First-principles data

According to HISS, the CdTlSbBr6(11-20) surface in P312, no. 149 (10.7 Å thick) has an electron affinity of 3.51 eV.

At the r²SCAN level, the Rb2P2MnS6(010) surface in P2_1/c, no. 14 (6.1 Å thick) shows an electron affinity of 2.28 eV.

According to HSE, the CrNaK2H6(110) surface in Fm-3m, no. 225 (8.5 Å thick) has an electron affinity of 2.06 eV.

According to GGA-PBEsol, the CuMgP(110) surface in F-43m, no. 216 (8.2 Å thick) has an electron affinity of 3.24 eV.